tungsten diboride [R-3m] by r2SCAN+rVV10 -> DOS within ~0.4 eV of EF 0.149 states/eV per atom
Zr6CN2 [P-31m], neutral nitrogen vacancy (V_N), calculated in a cell of 27 atoms by r2SCAN+D3(BJ) -> DOS within ~0.4 eV of EF 0.771 states/eV per atom
MnPd6Al [P4/mmm], neutral Pd vacancy (next to 4 Mn and 8 Pd), 32-atom cell by DFT-PBEsol -> DOS within ~0.4 eV of EF 0.799 states/eV per atom, spin polarization around the Fermi energy 8.71 %, total magnetization of the cell 16.03 μ_B, maximum spin magnetic moment on a single atom 3.824 μ_B
PdTeI [P4_2/mmc], (001) face, 8.4 Å thick by DFT-HSE06 -> calculated band gap 0.00 eV